| Formula | Case | Functional | Remark | Mo 3d5/2 binding energy (referenced to the Fermi level, calibrated to one measured line) [eV] | Mo 3d5/2 core-level shift with respect to the substrate line [eV] |
|---|---|---|---|---|---|
| adsorbate-free Mo(110) | surface Mo atom (bonded to 10 Mo, and to Hf of the adsorbate; 0.1 Å below the adsorbate-free surface's top heavy atom) beside intact adsorbed Hf(OtBu)4, adsorbate coverage of 0.65 per nm² | PBEsol ΔSCF on r2SCAN+rVV10 geometries | its lab check passed, but had no case like this | 227.42 | -0.47 |